Task: estimate the r2SCAN+rVV10 result for SF4 on a Si(100)-(2×1) slab whose dimer atoms each carry one H (coverage 0.85 × 10¹⁴ cm⁻², molecular state) (remark: at best metastable, as a reacted form is lower in r2SCAN+rVV10).
Answer: slab deformation energy 0.01 eV, E(adsorbate in adsorbed geometry) − E(relaxed free adsorbate) 0.01 eV, E_int between the deformed adsorbate and surface -0.31 eV, nonlocal correlation contribution to the adsorption energy (dispersion) -0.19 eV, zero-point energy change upon adsorption (ΔZPE) 0.01 eV and highest adsorbate harmonic frequency 844 cm-1